First-principles data

Heusler ZrRu$_{2}$Sn, +1% biaxial strain in the (001) plane
functional: DFT (PBEsol)
lowest q = 0 optical phonon frequency ν$_{opt}$ (minus sign if imaginary): 181.0 cm-1

Hf$_{2}$PtPd (Cmmm)
functional: DFT (PBEsol)
remark: doubtful: it relaxed to a cell whose proportions differ from the given one's by over 8%
lowest q = 0 optical phonon frequency ν$_{opt}$ (minus sign if imaginary): -40.09 cm-1

A15 vanadium-gallium, +3% biaxial strain in the (001) plane
functional: PET-MAD-S 1.6 (machine-learned potential)
lowest q = 0 optical phonon frequency ν$_{opt}$ (minus sign if imaginary): 97.47 cm-1

C40 chromium disilicide (P6$_{2}$22), +4.5% uniaxial strain along [11-20]
functional: r2SCAN meta-GGA
lowest q = 0 optical phonon frequency ν$_{opt}$ (minus sign if imaginary): 200.3 cm-1

ordered Mg$_{0.2}$Cd$_{0.8}$S (R3m)
functional: PBE0
lowest q = 0 optical phonon frequency ν$_{opt}$ (minus sign if imaginary): 31.51 cm-1

Sr$_{3}$PBr$_{3}$ (Pm$\bar{3}$m)
functional: HSE06 hybrid DFT
lowest q = 0 optical phonon frequency ν$_{opt}$ (minus sign if imaginary): 33.10 cm-1

D022 NbAl3 (I4/mmm), -0.5% uniaxial strain along [100]
functional: r2SCAN meta-GGA
lowest q = 0 optical phonon frequency ν$_{opt}$ (minus sign if imaginary): 175.2 cm-1

MgCuZn$_{2}$ (I4/mmm)
functional: BEEF-vdW
lowest q = 0 optical phonon frequency ν$_{opt}$ (minus sign if imaginary): 105.8 cm-1